Computed values

At the GGA-PBEsol level, AgScS$_{2}$ (P$\bar{4}$m2) shows a hole eff. mass (directional harmonic avg.) of 0.974 mₑ, a G$_{H}$ of 8.95 GPa, an isotropic Young's modulus in the Voigt–Reuss–Hill (VRH) scheme of 25.67 GPa, an elastic stiffness coefficient c$_{11}$ of 92.00 GPa and an elastic stiffness coefficient c$_{12}$ of 57.45 GPa. According to HSE06, RbGaSbH (P3m1) has a computed E$_{g}$ of 1.36 eV. At the GGA-PBEsol level, La$_{4}$Se$_{3}$O$_{4}$ (Amm2) (remark: doubtful) shows an isotropically averaged refractive index n(λ → ∞) of 3.225. At the r²SCAN level, RbK₂TlBr₄ (P2/m) (fixed RbK₂TlCl₄ cell) shows a lowest ω$_{opt}$(Γ) (< 0 if imaginary) of 19.68 cm⁻¹, a ⟨ε$_{∞}$⟩ of 3.077 and an isotropically averaged refractive index n(λ → ∞) of 1.754. According to LDA, fergusonite YNbO$_{4}$ (C2/c) has a formation energy per atom of -3.51 eV per atom. At the r²SCAN level, Mg2SiS4 (Fd-3m) shows a unit-cell parameter a of 10.17 Å, a crystal density of 2.590 g cm⁻³, an average distance from each atom to its closest neighbor of 2.276 Å and an average bond length from Mg to its 6 closest atoms of 2.566 Å. At the r²SCAN level, Ta$_{3}$NbRh$_{4}$In$_{2}$ (Amm2) (+0.8% biaxial strain in the (010) plane) shows a unit-cell parameter a of 4.489 Å, a b of 4.421 Å, a length of lattice vector c of 17.18 Å, a crystal density of 12.44 g cm⁻³, an average distance from each atom to its closest neighbor of 2.707 Å and a smallest first-neighbour distance of niobium of 2.671 Å. At the PET-OMAD-S+D3(BJ) (machine-learned potential) level, C5P4 (R3c) (remark: without LO-TO splitting) shows a highest phonon wavenumber at q = 0 (without LO–TO splitting) of 1508 cm⁻¹.